Calculations on tetragonal GaAl2As3 (I-4m2, no. 119) with r2SCAN yield a theoretical VBM–CBM gap of 1.7 eV. With r²SCAN+D3(BJ), we obtain for rhombohedral Li2AgBiBr6 (R3, no. 146) a theoretical VBM–CBM gap of 3.0 eV. With HSE06, we obtain for Sn2PbGeSe8 (P2/m) (+1.5% shear strain between [100] and [010]) a theoretical VBM–CBM gap of 0.0 eV. With HSE06, we obtain for tetragonal ordered Ge0.25Si0.75 (P-4m2, no. 115) a theoretical VBM–CBM gap of 1.1 eV. Calculations on rhombohedral LaHBrI (R3m, no. 160) (at 2 GPa) with rVV10 yield a theoretical VBM–CBM gap of 3.0 eV. Calculations on rhombohedral LiSc2TaO6 (R3, no. 146) (+1.5% biaxial strain in the (0001) plane) with DD-RSH-CAM+SOC yield a theoretical VBM–CBM gap of 7.4 eV. With LDA, we obtain for HfSnSi2O8 (I-4m2) a theoretical VBM–CBM gap of 3.1 eV. With SG4, we obtain for orthorhombic Al5Ge (Cmmm, no. 65) a theoretical VBM–CBM gap of 0.0 eV. With RS-DDH, we obtain for BaCaF4 (Cmcm) a theoretical VBM–CBM gap of 10.8 eV. With r²SCAN0, we obtain for tetragonal Ag2Cu2TiTe4 (I-42m, no. 121) (-0.75% biaxial strain in the (001) plane) a theoretical VBM–CBM gap of 2.4 eV. With PBEsol, we obtain for tetragonal In2AlNSb2 (I-4m2, no. 119) a theoretical VBM–CBM gap of 0.0 eV. Calculations on trigonal TiPt2Se4Te2 (P-3m1, no. 164) (+1% uniaxial strain along [11-20]) with HSE06+D3(BJ) yield a theoretical VBM–CBM gap of 0.0 eV. With MS-B86bl, we obtain for cubic CdBr2 (cadmium bromide) (Fm-3m, no. 225) a theoretical VBM–CBM gap of 0.7 eV. Experiment gives CdBr2 (R-3m) a band gap of 4.5 eV. With HSE06, we obtain for orthorhombic Nb2Ti2CN2 (Imm2, no. 44) a theoretical VBM–CBM gap of 0.0 eV. With WC, we obtain for tetragonal AgCuHgSnTe4 (I-4, no. 82) a theoretical VBM–CBM gap of 0.0 eV. Calculations on hexagonal Zr3RhCu2Al3 (P-62m, no. 189) with HSE12s+SOC yield a theoretical VBM–CBM gap of 0.0 eV.